YTaC2 (R-3m) / DFT-r2SCAN / formation energy -0.7 eV per atom
AlScLu5LaO12 (Cm) / DFT-PBE (remark: doubtful: it includes the strain energy of another functional's geometry) / formation energy -3.4 eV per atom